First-principles data

4H-carborundum, tantalum dopant on a carbon site, 4H polytype, quasi-cubic (k) C site, charge +2, 1 unpaired electron, Ta relaxed off the site, no free-carrier scattering, 1e20 defects/cm³, averaged over directions / r²SCAN + T-matrix and Boltzmann transport (remark: this method missed its lab check on dopants that give free carriers; leaves out scattering by the defect's spin or reorientation) / LTC at room temperature with the defect modelled solely by its mass difference ΔM 134 W/(m K)
Si(110), with one H on each top Si atom, etch step (*Si)SiF3 → *SiF + SiF2(g) (SiF2 leaving; once the site has reacted with 2 HF), 1.25 nm² cell / rev-vdW-DF2//r²SCAN+rVV10 (remark: not checked against measurements; may include the relief of strain in an etched pit) / ΔE to the adsorbed products, before desorption 0.40 eV
(0001)-oriented β-Si3N4 with 6.0 NH2 and 6.0 NH surface species per nm², band of the Mo-N stretch of N bonded to two C and Mo (mixed with the skeletal bend at Mo bonded to four N; the higher in wavenumber of 2 such; one mode per cell) at the reacting site after the step N-H* + Mo(NtBu)2(NMe2)2 → N-Mo(NtBu)2(NMe2)* + HNMe2, 1.5 nm² cell / DFT-PBEsol (remark: such values missed their lab check in r2SCAN+rVV10; the product may have lower forms) / harmonic normal-mode frequency 569 cm-1
beta-gallium sesquioxide, iron dopant on a gallium site paired with an indium dopant on a gallium site, charge +1, spin 2, on the Ga site with 6 O at a mean 2.00 Å and the Ga site with 6 O at a mean 2.00 Å, about C1 symmetry, nucleus: Fe with 6 O at 1.82 to 2.10 Å, part of the defect and with the most spin / DFT-HSE06 (remark: transition-metal guests' couplings missed their lab check; the ground state is unsure; the orbital term is left out, and may be large) / principal component of the ⁵⁷Fe hyperfine tensor (smallest in absolute value) -10.8 MHz / ⁵⁷Fe hyperfine principal value of intermediate magnitude -18.6 MHz / principal ⁵⁷Fe hyperfine coupling constant of largest magnitude -21.8 MHz / core polarisation contribution to the ⁵⁷Fe Fermi contact coupling -31.5 MHz